rhombohedral Pd4Ag(10-11) surface in R-3m, 9.5 Å film
functional: r²SCAN
density of states within about 0.2 eV of the Fermi level: 1.599 states/eV per atom

tetragonal Pt2Ni3(101) surface in I4/mmm, 7.9 Å film
functional: HSE06
remark: doubtful: it includes the strain energy of another functional's geometry
surface energy: 1.9 J/m²

Ta5Mn4Rh in P4/mmm, (110) surface, 8.5 Å film
functional: HSE06
calculated band gap: 0.0 eV

orthorhombic Ca2AlGa7 in C222
functional: r²SCAN
volume: 20 Å³ per atom